Computed values

[rev-vdW-DF2 on r2SCAN+rVV10 geometries] densified glassy SiO2, one H2O molecule, passing through a ring of 6 Si and 6 O at one periodic cell's bottleneck, centred 2.13 Å from the nearest atom of the undisturbed structure, closest contact 1.92 Å between H of the gas and O of the glass (remark: not checked against measurements; the glass is a bond-switching model): gas permeation barrier, taken as the maximum insertion energy along the easiest path through the glass with respect to the free gas = 1.24 eV, overall diffusion barrier along the optimal minimum-energy path (MEP) through the glass, referenced to the lowest-energy site = 1.50 eV